Calculated properties

When the gas-phase dissociative electron attachment e⁻ + SiH(NMe2)2 → SiH(NMe2)⁻ + NMe2 is calculated with PBE0-D3(BJ)//ωB97X-D3(BJ) (remark: not checked against measurements), the 0 K thermochemical threshold energy is 2.06 eV.
We ran PBE0-D3(BJ)//ωB97X-D3(BJ) on the gas-phase dissociative electron attachment e⁻ + InMe(NHtBu) → InMe⁻ + NHtBu (remark: not checked against measurements) and found that its 0 K thermochemical threshold energy is 1.13 eV.
When the reaction CFCl3(g) + e⁻ → CFCl2⁺(g) + Cl(g) + 2e⁻ is calculated with ωB97M-V//ωB97X-D3(BJ), the 0 K thermochemical threshold energy is 11.33 eV.
We ran ωB97M-V//ωB97X-D3(BJ) on the gas-phase dissociative ionization e⁻ + YCl2(OMe) → YCl(OMe) + Cl⁺ + 2 e⁻ (remark: not checked against measurements) and found that its 0 K thermochemical threshold energy is 18.35 eV.
We ran PBE0-D3(BJ)//ωB97X-D3(BJ) on the gas-phase electron-impact dissociative ionization (CF3CO)2O + e⁻ → CF3CO⁺ + CF3CO2 + 2e⁻ (parent molecule: trifluoroacetic anhydride) and found that its 0 K thermochemical threshold energy is 12.42 eV.
We ran B2GP-PLYP-D3(BJ)//ωB97X-D3(BJ) on the reaction HfF4(OH2)(g) + e⁻ → HfF3(OH2)⁺(g) + F(g) + 2e⁻ (remark: not checked against measurements) and found that its 0 K thermochemical threshold energy is 13.13 eV.
When the gas-phase ion-pair formation e⁻ + Hhfac → CF3C(OH)CC(O)CF3⁺ (rearranged) + H⁻ + e⁻ (parent molecule: hexafluoroacetylacetone (enol)) is calculated with PBE0-D3(BJ)//ωB97X-D3(BJ) (remark: not checked against measurements), the 0 K thermochemical threshold energy is 13.79 eV.
When the gas-phase dissociative ionization e⁻ + MoMeF5 → MoF5 + CH3⁺ + 2 e⁻ is calculated with B2GP-PLYP-D3(BJ)//ωB97X-D3(BJ) (remark: not checked against measurements), the 0 K thermochemical threshold energy is 10.83 eV.
We ran ωB97M-V//ωB97X-D3(BJ) on the gas-phase EI fragmentation pathway RuH2 + e⁻ → RuH + H⁺ + 2e⁻ (remark: not checked against measurements) and found that its 0 K thermochemical threshold energy is 16.07 eV.
We ran ωB97M-V//ωB97X-D3(BJ) on the electron-impact fragmentation of Ru(O)H gas into the cation RuO⁺ and the atomic anion H⁻ (remark: not checked against measurements; a ground state's spin is unsure) and found that its 0 K thermochemical threshold energy is 10.36 eV.
We ran ωB97M-V//ωB97X-D3(BJ) on the gas-phase dissociative electron attachment e⁻ + Ru(allyl)(CO)2 → Ru(CO)2⁻ + allyl (remark: not checked against measurements) and found that its 0 K thermochemical threshold energy is 2.05 eV.
When the electron-impact fragmentation of SiCl3(O2CH) gas into the cation SiCl2(O2CH)⁺ and the atomic anion Cl⁻ is calculated with ωB97M-V//ωB97X-D3(BJ) (remark: not checked against measurements), the 0 K thermochemical threshold energy is 7.81 eV.
We ran r2SCAN-D4//ωB97X-D3(BJ) on the gas-phase dissociative electron attachment e⁻ + Ir(EtCp)(C2H4) → Ir(C2H4)⁻ + EtCp (remark: not checked against measurements; a ground state's spin is unsure) and found that its 0 K thermochemical threshold energy is 3.14 eV.
We ran ωB97M-V//ωB97X-D3(BJ) on the gas-phase dissociative ionization e⁻ + GeMe2(tBu) → GeMe2 + tBu⁺ + 2 e⁻ (remark: not checked against measurements; a structure keeps a stray imaginary mode) and found that its 0 K thermochemical threshold energy is 8.26 eV.
When the gas-phase electron-impact dissociative ionization CuF(OH) + e⁻ → OH⁺ + CuF + 2e⁻ is calculated with r2SCAN-D4//ωB97X-D3(BJ) (remark: not checked against measurements; the double hybrid and the other functionals disagree), the 0 K thermochemical threshold energy is 16.31 eV.
When the gas-phase EI fragmentation pathway ZrCl3I + e⁻ → ZrCl3 + I⁺ + 2e⁻ is calculated with PBE0-D3(BJ)//ωB97X-D3(BJ) (remark: not checked against measurements; includes a large, rough spin-orbit shift), the 0 K thermochemical threshold energy is 13.77 eV.